DFT results

compound & space group & case & theory & remark & result \\
\hline
NbS$_3$-I & P$\bar{1}$, #2 & vanadium substitutional on Nb (site 1 of 2), substituted fraction x = 1/8 & r2SCAN+rVV10 & - & cell parameter a 4.979 Å; lattice parameter b 6.725 Å; lattice constant c 9.159 Å; average nearest-neighbor distance at the 8-coordinate dopant site 2.479 Å; per-atom volume change ΔV/V$_0$ -1.040 % \\
BaMg$_6$Zn$_4$ & P$\bar{6}$m2, #187 & neutral Zn vacancy (V$_{\mathrm{Zn}}$) (8-fold site), periodic cell with 33 atoms & hybrid DFT (HSE06) & - & average DOS within approximately ±0.4 eV of the Fermi level 0.367 states/eV per atom \\
La3Ga3Al & P-1 & Gd substituting for La (next to 4 Al and 7 Ga), 1 in 12 & DFT (r2SCAN) & doubtful & substitutional energy -0.19 eV \\
ordered Ag$_2$Si$_{0.5}$Ge$_{0.5}$S$_3$ & Cm, #8 & - & DFT (r2SCAN) & - & photon energy at which the absorption coefficient reaches 10 μm⁻¹ 2.141 eV; reflectance at 589 nm 26.35 %; RI at 589 nm 3.046; extinction coefficient at 589 nm 0.417; RI at 193 nm 2.162; extinction coefficient at 193 nm 1.406 \\
Pd$_5$Zn$_4$Al (110) & P4/mmm, #123 & film 8.6 angstroms in thickness & DFT (r2SCAN) & - & surface energy 1.30 J/m2 \\
HfCdGa$_2$ & C2/m, #12 & - & DFT (r2SCAN) & - & cell parameter a 5.987 Å; lattice parameter b 5.984 Å; lattice constant c 3.995 Å; density ρ 9.986 g/cm3; mean nearest-neighbour (NN) spacing 2.907 Å; mean Cd–neighbor distance (12 nearest neighbors) 2.938 Å \\
CaMo6S8 & R-3 & Se substituting for S (next to 1 Ca and 3 Mo), 1 in 16 & hybrid DFT (HSE06) & - & average DOS within approximately ±0.4 eV of the Fermi level 0.408 states/eV per atom \\
MnCoZn$_2$ & P4mm, #99 & neutral Co vacancy (V$_{\mathrm{Co}}$), vs. pure elements, 32 atoms/cell & optPBE-vdW & doubtful: it includes the strain energy of another functional's geometry & energy of formation 1.38 eV \\
BaFe2H6 & - & (10-11) film, about 9 Å thick (on the ordered crystal's own axes) & hybrid DFT (HSE06) & - & average DOS within approximately ±0.2 eV of the Fermi level 0.044 states/eV per atom; spin polarization around the Fermi energy 95.50 %; largest atomic spin magnetic moment 2.835 μB \\
HfMn$_4$In & F$\bar{4}$3m, #216 & Zr substitutional on Hf (Zr$_{\mathrm{Hf}}$), substituted fraction x = 1/4 & DFT (r2SCAN) & - & cell parameter a 7.429 Å; average nearest-neighbor distance at the 16-coordinate dopant site 3.123 Å; per-atom volume change ΔV/V$_0$ 0.543 % \\
La$_3$YO$_6$ & R$\bar{3}$, #148 & N substitutional on O (N$_{\mathrm{O}}$) (site 1 of 2), substituted fraction x = 1/24 & hybrid DFT (HSE06) & - & cell parameter a 10.12 Å; lattice constant c 11.80 Å; average nearest-neighbor distance at the 4-coordinate dopant site 2.441 Å; per-atom volume change ΔV/V$_0$ 0.402 % \\
TiCo$_3$ & - & (0001) surface slab, ca. 8 Å thick, outermost titanium exchanged for platinum & BEEF-vdW & doubtful & E$_{vac}$ − E$_F$ 5.18 eV \\